Calculated properties

Ga5AlN6 [P31m], +2% uniaxial strain along [11-20] / WC / calculated smallest direct gap 1.874 eV
SnGe3Se4 [Pm] / GW (G0W0 from PBE) / calculated smallest direct gap 1.126 eV
GeBi3SbTe7 [No. 156] / HSE06@PBE (remark: doubtful: the step to a band edge, which was taken from another method's bands, may not hold here) / calculated smallest direct gap 0.550 eV
Pb4SeSTe2 [No. 123] / r2SCAN / calculated smallest direct gap 0.311 eV
Zr2SnPtSe8, isolated sheet, uniaxially strained by +1.6% along a shortest lattice vector / HSE06@PBE / calculated smallest direct gap 0.940 eV
CdHgZnTe3 [No. 156] / PBE (remark: doubtful: the gap is so narrow that the bands may be crossed or inverted) / calculated smallest direct gap 0.035 eV
ordered Sn0.25Si0.25Ge0.5 [No. 8], under uniaxial strain of +1% in the [100] direction / r2SCAN / calculated smallest direct gap 0.373 eV
LiNa2CuTe2 [No. 187], lattice parameters set to LiNa2CuSe2 values / HSEsol / calculated smallest direct gap 2.500 eV
Ge3SiO8 [P2/m], -1% biaxial strain in the (100) plane / HSE06@PBE / calculated smallest direct gap 4.444 eV
Li5PS4Cl2 [No. 38], under uniaxial strain of -0.75% in the [010] direction / r2SCAN / calculated smallest direct gap 3.224 eV
Ge3Si3N8 [P-6], +1.5% uniaxial strain along [1-100] / PBE / calculated smallest direct gap 3.018 eV
K2TaNbO6 [No. 225], -1.6% isotropic strain within the (001) plane / vdW-DF / calculated smallest direct gap 1.806 eV